formula  space group  case  theory  remark  binding energy of one added Cu atom [eV]
WMoO6  P1  interstitial Cu  r2SCAN meta-GGA  may include the filling of a band  -1.10